Simulation summary

Calculations on monoclinic ordered RbGaSe0.5Te1.5 (C2, #5) with PBEsol yield an effective mass of electrons of 0.27 m_0. Calculations on RuNiP (F-43m) with PBEsol+DMFT yield a largest persistent d-electron local moment in the paramagnet of 0.070 Bohr magnetons, a largest instantaneous d-electron local moment of 1.454 Bohr magnetons and a quasiparticle mass renormalization of 1.192. With AFQMC, we obtain for trigonal ordered LiBa0.5Ca0.5Sb (P-3m1, #164) an atomization energy per atom of 3.210 eV/atom. With HISS, we obtain for tetragonal MgLiAgTiSe4 (I-4, #82) a hole eff. mass (directional harmonic avg.) of 1.139 m_0, an arithmetic mean of the Voigt and Reuss shear moduli of 12.45 GPa, a Hill-averaged Young's modulus of 33.95 GPa, a C11 of 54.70 GPa, a C12 of 34.45 GPa and a C13 of 35.96 GPa. Calculations on YCuPdIn (F-43m) with r2SCAN yield an atomic volume of 18.7 Å^3/atom. Calculations on monoclinic KGaSSe (C2/m, #12) with HSE06 yield a calculated band gap of 2.16 eV. Calculations on rhombohedral ordered In0.2Al0.8P0.8Sb0.2 (R3m, #160) with r2SCAN yield a lattice parameter a of 4.028 Å, a c of 49.43 Å, a ρ of 3.359 g/cc, a ⟨dNN⟩ of 2.402 Å, a minimum first-shell distance around P of 2.356 Å and a longest P–neighbour distance in the first coordination sphere of 2.511 Å. With PBEsol, we obtain for tetragonal Ba2IrZnN (P4/mmm, #123) (remark: without LO-TO splitting) a highest-frequency Γ mode without LO–TO splitting of 823 cm⁻¹. Calculations on monoclinic SnC3Si6 (Cm, #8) with PBEsol (remark: doubtful: the cell and its end members may not have kept one structure) yield a mixing energy relative to Sn2Si3 and C2Si3 in the Cm structure of -53.03 meV per atom. Calculations on orthorhombic K2ZnSe2 (Ibam, #72) with MACE-MPA-0+D3(BJ) (machine-learned potential) yield a formation enthalpy of -1.08 eV/atom. Calculations on monoclinic ordered WSe0.25S0.75Te (Cm, #8) with r2SCAN+D3(BJ) yield an average bond length from Se to its 3 closest atoms of 2.527 Å and an average bond length from S to its 3 closest atoms of 2.406 Å. Calculations on tetragonal LuAgF4 (P4/mmm, #123) with LDA yield a formation enthalpy of -3.13 eV/atom. With DD-r2SCANH, we obtain for trigonal InGa2Al3As6 (P3m1, #156) (biaxially strained by +4.5% in the (0001) plane, cell otherwise fixed) a calculated min. direct gap of 1.012 eV. Calculations on Cd2Mg2STe3 (P3m1) with HSE06 yield a calculated band gap of 1.94 eV. With r2SCAN, we obtain for tetragonal TiCo2Al3 (P4/mmm, #123) a density of states within about 0.4 eV of the Fermi energy of 0.542 states/eV per atom and a maximum zone-centre phonon frequency ω_max of the modelled cell of 407.2 cm⁻¹. Calculations on orthorhombic ordered YZn2Al0.5Ga1.5 (C222, #21) with PBEsol (remark: without LO-TO splitting) yield a highest-frequency Γ mode without LO–TO splitting of 300 cm⁻¹.